Computed values

Within finite-field PBEsol, those unreacted Si-H bonds that were held in place (6 per cell) around the step Si-H* + MoO2Cl2 → Si-MoO2Cl* + HCl on H-passivated Si(100)-2×1 surface made up of H–Si–Si–H dimers (1.2 nm² surface cell) (remark: not checked against measurements; another conformer than in r2SCAN+rVV10; each bond is taken as a local mode) is found to have a summed infrared intensity of their stretches (before the step, field normal to the surface) of 82 km/mol. Those unreacted O-H bonds that were held in place (4 per cell) around the step Hf-O-H* + SiH(NMe2)3 → Hf-O-SiH(NMe2)2* + HNMe2 (earlier: HfCl4 binds at O-H and loses Cl as HCl, then H2O replaces the grafted group's Cl with OH, releasing HCl (three times)) on hydroxylated (101) face of α-cristobalite SiO₂ with 4.9 OH nm⁻² present as single silanols (1.6 nm² surface cell) was studied in finite-field PBEsol (remark: not checked against measurements; each bond is taken as a local mode), where its summed infrared intensity of their stretches (before the step, field normal to the surface) equals 32 km/mol.